DFT results

We ran r²SCAN on scandium sesquitelluride (100) (space group Fddd) (8.1-Å-thick slab) and found that its surface energy γ is 0.67 J/m2. When a neutral Pd vacancy (site 3 of 5) in MnPd14Ag (space group P4/mmm) (32-atom cell) is calculated with r2SCAN+rVV10, the DOS within ~0.4 eV of E_F is 1.152 states/eV per atom, the spin polarization near the Fermi level is -21.42 %, the total spin moment m_s of the cell is 17 μB and the largest atomic spin magnetic moment is 4.317 μB. When KClF₂ (11-20) (space group R-3m) (13.0-Å-thick slab) is calculated with SCAN+rVV10, the theoretical direct gap E_g,dir is 3.786 eV. We ran GGA-PBEsol on the scandium telluride Sc₂Te (space group P4/nmm) and found that its mean atomic volume is 24.5 Å³/atom. When HfTa5Mn6 (space group Cmmm) is calculated with PET-OMat-S (machine-learned potential), the lowest zone-centre optic mode frequency (negative when imaginary) is 90.40 cm⁻¹. When the (100) surface of Hf2TaNbO8 (space group Cmm2) (10.2 Å film) is calculated with HSE12s, the theoretical band gap E_g is 0.00 eV. When a neutral C vacancy (site 4 of 4) in HfTi5C3 (space group C2/m) (36-atom cell, from the pure elements) is calculated with r²SCAN, the formation energy is 2.80 eV. When the cesium lead palladium chloride Cs₂PbPdCl₆ (space group Fm-3m) is calculated with r²SCAN, the DOS within ~0.4 eV of E_F is 0.367 states/eV per atom. When a (111) film of MoO2 (about 8 Å thick) is calculated with PBEsol+SOC (remark: doubtful), the work function is 4.75 eV. When Fe₂Pd₈Al intermetallic (space group C2/m) is calculated with GGA-PBEsol, the separation of the closest pair of atoms is 2.603 Å. When Sc4IrNi2 (space group R-3m) is calculated with SevenNet-l3i5 (machine-learned potential), the mean atomic volume is 18.4 Å³/atom. When ordered Sr₀.₅Ca₀.₅Co₂B₂ (space group F222) is calculated with DFT-LDA, the DOS within ~0.4 eV of E_F is 0.324 states/eV per atom. When the niobium zirconium boride Nb₂Zr₂B₃ (space group C2/m) is calculated with GGA-PBEsol, the formation energy from the elements is -0.50 eV/atom. When a neutral vacancy on the selenium sublattice (VSe) in Rb₃TaS₂Se₂ (space group Fmm2) (32-site supercell, all Δμ = 0 relative to the elemental phases) is calculated with PET-OMat-S (machine-learned potential), the formation energy is 3.84 eV. When a nickel atom occupying an iron lattice site (NiFe) in FeIr₃ intermetallic (space group Pm-3m) (1 out of 8) is calculated with r²SCAN, the DOS within ~0.4 eV of E_F is 0.946 states/eV per atom, the spin polarization near the Fermi level is 15.11 %, the total spin moment m_s of the cell is 27.53 μB and the largest atomic spin magnetic moment is 3.281 μB. We ran AM05 on a gold atom occupying a magnesium lattice site (AuMg) in magnesium titanium indium carbide MgTi₄InC₂ (space group P-6m2) (1 out of 4) and found that its DOS within ~0.4 eV of E_F is 0.604 states/eV per atom.